* (001) FeTlBr3 surface (space group Pnma, #62), 15.1 Å film: LDA density of states N(E) averaged over approximately EF ± 0.2 eV 1.389 states/eV per atom, spin polarization ratio near the Fermi energy -100 %, maximum spin magnetic moment on a single atom 3.329 μB
* Nb4TeSe3S4 (space group Pm): SCAN+rVV10 density of states N(E) averaged over approximately EF ± 0.4 eV 0.688 states/eV per atom
* (100) MnSrSb2 surface (space group P4/nmm, #129), 4.4 Å film: HSE06 (remark: not the ground state; doubtful: it includes the strain energy of another functional's geometry) surface energy γ 0.53 J/m²
* CuRbO (space group I4/mmm, #139), radium substituting for rubidium (Ra_Rb), 1 in 12: PBEsol (remark: doubtful) total spin magnetic moment of the cell 0.333 μB, maximum spin magnetic moment on a single atom 0.007 μB
* A15 SnTa3, silicon substituting for tin (Si_Sn), 1 in 8: MS0 (remark: doubtful: it includes the strain energy of another functional's geometry) energy of substitution -0.38 eV
* AgCa2 (space group I4/mmm, #139): HISS calculated Eg 0.00 eV
* (110) AlNiGe surface (space group F-43m, #216), 5.9 Å film: SG4 WF 4.55 eV
* ScBi2YO6 (space group P1, #1): OFR2 (remark: doubtful) direction-averaged hole mass mh (harmonic mean) 3.004 m0
* SnCrS2 (space group P-1, #2): PBEsol lattice parameter a 3.304 Å, lattice constant b 3.304 Å, lattice parameter c 8.369 Å
* GaIn5P5As (space group Pmm2, #25), neutral phosphorus vacancy (V_P) (site 3 of 5), 24-atom cell, from the pure elements: r²SCAN (remark: doubtful) E_form 2.65 eV
* Cu3La2Ca (space group P4/mmm, #123), cerium substituting for lanthanum (Ce_La), 1 in 8: PBEsol energy of substitution 0.20 eV
* PdCuNa2K2S4 (space group Cm, #8): HSE06 calculated Eg 0.00 eV
* Sn6As2Se3S (space group P-1, #2), neutral selenium vacancy (V_Se) (site 2 of 2), 36-atom cell: GAM density of states N(E) averaged over approximately EF ± 0.4 eV 0.326 states/eV per atom
* Y8P3Se4S (space group R-3m, #166), scandium substituting for yttrium (Sc_Y) (next to 2 P, 1 S and 3 Se), 1 in 16: r²SCAN density of states N(E) averaged over approximately EF ± 0.4 eV 0.343 states/eV per atom
* TaNbW2 (space group F-43m): vdW-DF-cx density of states N(E) averaged over approximately EF ± 0.4 eV 0.692 states/eV per atom
* C15 Co2Zr: TM density of states N(E) averaged over approximately EF ± 0.4 eV 1.261 states/eV per atom
* Zn2CaRb2SeS3 (space group Cm, #8): LDA (remark: doubtful) direction-averaged hole mass mh (harmonic mean) 0.599 m0
* Pd2Au2AgCu2 (space group C2/m), (001) surface, 5.9 Å film: PBEsol calculated Eg 0.00 eV
* MoBrCl3 (space group C2/m): rVV10 G_VRH 10.13 GPa, Hill-averaged Young's modulus 26.55 GPa, maximum zone-centre vibrational frequency of the computational cell 365.0 cm-1, excess enthalpy over a mechanical mixture of C2/m MoBr4 and C2/m MoCl4 -1.560 meV per atom, Poisson's ratio (Voigt–Reuss–Hill average) 0.311
* (100) CrMn2CGe surface (space group I4/mcm, #140), 10.4 Å film: vdW-DF WF 3.49 eV
* Ta2NbWC3 (space group R3m), neutral Ta-on-W antisite, 28-atom cell: vdW-DF-C09 density of states N(E) averaged over approximately EF ± 0.4 eV 0.371 states/eV per atom
* AuMg3 (space group P63cm, #185): TM (remark: doubtful: it includes the strain energy of another functional's geometry) formation enthalpy -0.32 eV atom⁻¹
* AlAu5Pd6 (space group Immm, #71): MACE-MPA-0 (machine-learned potential) formation enthalpy -0.27 eV atom⁻¹
* Nb2Sn2S7Se (space group P3m1), Bi substituting for Nb (next to 3 S and 3 Se), 1 in 6: rVV10 density of states N(E) averaged over approximately EF ± 0.4 eV 0.404 states/eV per atom
* Ti3AuH3 (space group Pm-3n), neutral Au vacancy, 28-atom cell: r²SCAN+SOC density of states N(E) averaged over approximately EF ± 0.4 eV 0.648 states/eV per atom
* W15Li (space group Cmmm, #65), middle pair: r²SCAN closest separation of the Li atom pair 4.462 Å
* Hg4Cd2S3Se3 (space group Cm, #8): SOGGA11-X strong-absorption onset (α = 10 μm⁻¹) 2.868 eV, optical reflectivity at a wavelength of 589 nm 20.09 %, refractive index at 589 nm 2.625, extinction coefficient k at 589 nm 0.001, refractive index at 193 nm 2.215, extinction coefficient k at 193 nm 1.009
* MnScGe (space group P31m, #157): HSE06 density of states N(E) averaged over approximately EF ± 0.4 eV 0.357 states/eV per atom, spin polarization ratio near the Fermi energy -57.75 %, maximum spin magnetic moment on a single atom 4.116 μB
* Sn7Ru3 (space group Im-3m, #229), osmium substituting for ruthenium (Os_Ru), 1 in 12: r²SCAN energy of substitution 0.73 eV
* Al3Ga2In2Sb7 (space group Imm2, #44): rVV10 calculated maximum gap around the Fermi energy 0.266 eV, calculated E_gap (HOMO-LUMO) 0.266 eV
* NbZr3Hf3N7 (space group Cm, #8), oxygen substituting for nitrogen (O_N) (site 5 of 7), 1 in 21: PBEsol density of states N(E) averaged over approximately EF ± 0.4 eV 0.328 states/eV per atom
* In2MgSe4 (space group I-42m, #121): HSE12 calculated direct gap Eg,dir 2.304 eV